We ran r2SCAN on LuSc₅Se₄P₄ (#2) and found that its heat of formation is -1.58 eV/atom.
We ran HSE06 on ordered Rb₁.₅KLi₀.₅Sb (#166) and found that its heat of formation is -0.48 eV/atom.
We ran BEEF-vdW on ordered Ba₀.₅Ca₀.₅AgAs (#164) and found that its heat of formation is -0.77 eV/atom.
We ran PBEsol on Li₈Sn (#139) and found that its heat of formation is -0.18 eV/atom.
We ran rev-vdW-DF2 on ordered In₀.₅Ga₀.₅S₀.₇₅Se₀.₂₅ (#160) and found that its heat of formation is -0.61 eV/atom.
When K₂TeAt₆ (#87) is calculated with PET-MAD-S 1.6 (machine-learned potential), the heat of formation is -0.93 eV/atom.
When Ba₅Bi₄ (#64) is calculated with SevenNet-0+D3(BJ) (machine-learned potential), the heat of formation is -0.99 eV/atom.
When ordered Cd₀.₆Mg₀.₄Se₀.₈Te₀.₂ (#160) is calculated with HSE06, the heat of formation is -0.96 eV/atom.
When ordered Ba₁.₅Sr₀.₅PbO₃ (#164) is calculated with r2SCAN+rVV10, the heat of formation is -2.38 eV/atom.
When Mg3Hg4Se2Te5 (R3m) is calculated with BEEF-vdW, the heat of formation is -0.47 eV/atom.
When Ag₂CuAlTe₄ (#82) is calculated with PET-MAD-S 1.6 (machine-learned potential), the heat of formation is -0.23 eV/atom.
When Cs₂BaGe₂Te₄ (#12) is calculated with TPSS (remark: doubtful: it includes the strain energy of another functional's geometry), the heat of formation is -0.86 eV/atom.
We ran SCAN on CaCd₅As₄ (#164) (remark: doubtful: it includes the strain energy of another functional's geometry) and found that its heat of formation is -0.37 eV/atom.
We ran PBEsol on PdS₅ (#12) and found that its heat of formation is -0.05 eV/atom.
We ran AM05 on Li₂BaSnSTeSe₂ (#8) and found that its heat of formation is -1.16 eV/atom.
When MgGaInSe₂STe (#1) is calculated with PBEsol, the heat of formation is -0.68 eV/atom.
When ordered RbAl₀.₅Ga₀.₅S₂ (#5) is calculated with PBEsol, the heat of formation is -1.15 eV/atom.
When MgSc₂HfO₆ (#187) is calculated with PBEsol, the heat of formation is -3.24 eV/atom.
We ran optB88-vdW on Ta2NbIr3In3 (Amm2) (remark: doubtful: it includes the strain energy of another functional's geometry) and found that its heat of formation is -0.23 eV/atom.
We ran PBEsol on Hf4S (Pm-3m) and found that its heat of formation is -0.44 eV/atom.
We ran PBEsol on CoIn₃Ni₄ (#123) and found that its heat of formation is -0.04 eV/atom.
We ran rVV10 on CH₃BrClF (#62) and found that its heat of formation is -0.48 eV/atom.
We ran RPA@r2SCAN on CrP2 (P63/mmc) and found that its heat of formation is -0.34 eV/atom.
When ordered Sr₀.₅Ca₀.₅O (#164) is calculated with MACE-MPA-0 (machine-learned potential), the heat of formation is -2.85 eV/atom.